Calculated properties

Co6PtPd [P4/mmm], +3.6% uniaxial strain along [110]; MACE-MPA-0 (machine-learned potential); σ_uniaxial (tensile > 0) 8.325 GPa
tetragonal La2Pd3CuGa4 [P-4m2], -0.8% uniaxial strain along [100]; r²SCAN; σ_uniaxial (tensile > 0) -0.737 GPa
bismuth-IV [Cmce], +4.5% uniaxial strain along [001]; HSE; σ_uniaxial (tensile > 0) 0.858 GPa
tetragonal indium bismuthide [P4/nmm], -2% uniaxial strain along [110]; r2SCAN-L; σ_uniaxial (tensile > 0) -0.670 GPa
rhombohedral LaFeO3 [R-3c], +1% uniaxial strain along [11-20]; GGA-PBEsol (remark: doubtful); σ_uniaxial (tensile > 0) 1.353 GPa
tetragonal Mo3Co4Ni5 [P4/mmm], -2.25% uniaxial strain along [110], other dimensions held; EAM (force field); σ_uniaxial (tensile > 0) -6.782 GPa
tetragonal ordered In0.6Ga0.4As0.6Sb0.4 [I-4m2], -0.8% uniaxial strain along [100]; TM; σ_uniaxial (tensile > 0) -0.577 GPa
cubic Zr3InN [Pm-3m], -2% uniaxial strain along [001]; AM05; σ_uniaxial (tensile > 0) -1.234 GPa
tetragonal Al3Cu4 [I4/mmm], +1% uniaxial strain along [001], other dimensions held; GGA-PBEsol (remark: doubtful); σ_uniaxial (tensile > 0) 2.041 GPa
C10H18Br2N4S2Sn [P-1], +2.4% uniaxial strain along [010], other dimensions held; rVV10; σ_uniaxial (tensile > 0) 0.574 GPa
trigonal Pb3Sn3S4Se2 [P3m1], -2% uniaxial strain along [11-20]; r2SCAN+SOC; σ_uniaxial (tensile > 0) -0.952 GPa
orthorhombic BaCu3O4 [Cmmm], +2.25% uniaxial strain along [001]; r²SCAN; σ_uniaxial (tensile > 0) 1.450 GPa
tetragonal Co6SiSb [P4/mmm], -2.25% uniaxial strain along [001]; GGA-PBEsol (remark: doubtful); σ_uniaxial (tensile > 0) -3.432 GPa
tetragonal NpNi2Ge2 [P4/mmm], +0.5% uniaxial strain along [001]; GGA-PBEsol (remark: doubtful); σ_uniaxial (tensile > 0) 0.533 GPa
tetragonal Co2PtPd [P4/mmm], +1% uniaxial strain along [001]; SevenNet-l3i5 (machine-learned potential); σ_uniaxial (tensile > 0) 1.813 GPa
triclinic C7H6ClNO4S [P-1], -1% uniaxial strain along [001]; r2SCAN+D3(BJ); σ_uniaxial (tensile > 0) -0.127 GPa
rhombohedral CuInSn6 [R-3], -2.4% uniaxial strain along [1-100]; GGA-PBEsol; σ_uniaxial (tensile > 0) -0.775 GPa
cubic Ti3AlN [Pm-3m], +1.2% uniaxial strain along [001]; r²SCAN; σ_uniaxial (tensile > 0) -0.765 GPa
In7AlSb8 [Pmm2], -1.5% uniaxial strain along [001]; GGA-PBEsol; σ_uniaxial (tensile > 0) -1.313 GPa
cubic W3Au [Pm-3n], -1.6% uniaxial strain along [111]; AM05; σ_uniaxial (tensile > 0) -2.003 GPa
orthorhombic CdZnSnO4 [Pmma], -3% uniaxial strain along [001], other dimensions held; r²SCAN; σ_uniaxial (tensile > 0) -6.423 GPa
monoclinic Sr2RuFeO6 [C2/m], +1% uniaxial strain along [100], other dimensions held; HSE; σ_uniaxial (tensile > 0) 2.992 GPa
tetragonal Zr5Ru4In [P4/mmm], -2.4% uniaxial strain along [100]; r²SCAN; σ_uniaxial (tensile > 0) -5.773 GPa
hexagonal YbPt5 [P6/mmm], +2.4% uniaxial strain along [0001], other dimensions held; GGA-PBEsol; σ_uniaxial (tensile > 0) 9.225 GPa